First-principles data

compound  functional  remark  separation in the product of the boron and hydrogen atoms whose bond was cleaved [Å]  MBO(B···H) for the cleaved bond in the product  product Nb-H bond length (bond formed by the reaction) [Å]  Mayer bond order (MBO) of the newly formed Nb–H bond in the product  product B-N bond length (bond formed by the reaction) [Å]  Mayer bond order (MBO) of the newly formed B–N bond in the product
gas-phase addition Nb((CH₃)₃CN)(N(CH₃)₂)3 + BH₃ → NbH(BH₂NC(CH₃)₃)(N(CH₃)₂)3  ωB97X-D3(BJ)  a species has a lower, rearranged form  3.15  0.00  1.75  0.97  1.37  1.34